[PBE] Pd3Co5N2 [I4/mmm, no. 139] (remark: doubtful: the cell and its end members may not have kept one structure): mixing enthalpy with respect to Pm-3m Co4N and Pm-3m Pd4N = -65.12 meV/atom